When Ta5Ga3(101) [I4/mcm] (11.3 Å thick layer) is calculated with PBEsol, the near-Fermi-level density of states (DOS, window half-width ≈ 0.2 eV) is 0.844 states/eV per atom. We ran BLYP on Fe7Co5PdNi [P4mm] and found that its near-Fermi-level density of states (DOS, window half-width ≈ 0.4 eV) is 0.973 states/eV per atom, its spin polarization P close to the Fermi level is -65.31 % and its largest atomic spin magnetic moment is 2.752 μ_B. We ran PET-OMat-S (machine-learned potential) on the Zn_{Al} defect in Al2C [P63/mmc] (1-in-36 replacement) and found that its substitution energy E_sub is 1.1 eV. When the neutral S_{i} defect in RbAlS2 [C2] (32-atom simulation cell) is calculated with HSEsol, the calculated largest energy gap near the Fermi level is 4.164 eV and the calculated E_LUMO − E_HOMO is 4.164 eV.